Simulation summary

LaH6P3O12 (space group P3, No. 143) | DSH | calculated maximum gap around the Fermi energy 10.02 eV | calculated energy gap between occupied and unoccupied states 10.02 eV
CsBeCuS2 (space group Cmme), Ga substituting for Be, 1 in 8 | DFT-HSE06 | calculated maximum gap around the Fermi energy 2.649 eV | calculated energy gap between occupied and unoccupied states 0.000 eV
Cs3H2F (space group P-3m1, No. 164), neutral F-site vacancy, 24 atoms per supercell | DFT-PBEsol | calculated maximum gap around the Fermi energy 1.871 eV | calculated energy gap between occupied and unoccupied states 0.066 eV
SiWO5 (space group C2/c, No. 15), Bi replacing Si, 1 in every 4 substituted | GW (G₀W₀@r²SCAN) | calculated maximum gap around the Fermi energy 1.945 eV | calculated energy gap between occupied and unoccupied states 0.933 eV
AgZnInSe3 (space group Cm, No. 8) | HISS | calculated maximum gap around the Fermi energy 1.348 eV | calculated energy gap between occupied and unoccupied states 1.348 eV
Sr3Al2Hf3O12 (space group R3) | DFT-HSE06 | calculated maximum gap around the Fermi energy 5.806 eV | calculated energy gap between occupied and unoccupied states 5.806 eV
CsK2Br3 (space group P-3m1) | HISS | calculated maximum gap around the Fermi energy 5.977 eV | calculated energy gap between occupied and unoccupied states 5.977 eV
Cd3ZnSn2O8 (space group Imm2, No. 44), neutral Cd antisite on the Sn site, 28 atoms per supercell | DFT-HSE06 | calculated maximum gap around the Fermi energy 1.399 eV | calculated energy gap between occupied and unoccupied states 0.000 eV | net spin magnetization integrated over the cell 2 Bohr magnetons | highest spin moment of any atom 0.383 Bohr magnetons